Simulation summary

[scalar-relativistic r²SCAN] isolated neutral Al–Tc atom pair, collision: head-on, energy: CM frame, electronic state: lowest found (remark: not checked against measurements; r2SCAN's free Tc atom has a configuration that isn't the lowest in CCSD(T)): distance of closest approach r_0 at E = 1 eV = 1.765 Å, distance of closest approach r_0 at E = 3 eV = 1.673 Å, distance of closest approach r_0 at E = 10 eV = 1.491 Å, distance of closest approach r_0 at E = 30 eV = 1.261 Å, distance of closest approach r_0 at E = 100 eV = 0.995 Å
[BEEF-vdW on rescaled rev-vdW-DF2 geometries] F substituting for one Si atom at a depth of 1.5 Å in Si-terminated IrSi(011), axes chosen so that b < a < c (remark: the same calculation in rev-vdW-DF2 missed its lab check on pure metals; metastable, as a structure with a displaced host atom lies over 1 eV lower): formation energy of substitutional F on the Si site relative to HF(g) − 1/2 H2(g) and Si(s) = 4.05 eV, ΔE_seg (this site minus the equivalent site at 4.5 Å depth) = -0.19 eV
[RPBE] Si vacancy on Si-terminated A15 Mo3Si(111), unreconstructed, termination with the lowest surface energy (remark: not checked against measurements; this ideal face wouldn't be stable in equilibrium): E_f^eff at 300 °C (relative to stoichiometric bulk) = 1.27 eV
[r²SCAN on HSE06 geometries] alpha-quartz silica (P3221, #154), As–H defect pair (As_Si–H_i), charge +1, spin 1/2, about C1 symmetry, nucleus: Si with 4 O at 1.60 to 1.65 Å, 3.19 Å from the atom with the most spin (remark: this charge is never the stable one): net spin within the atom's Voronoi cell = 0.005 electrons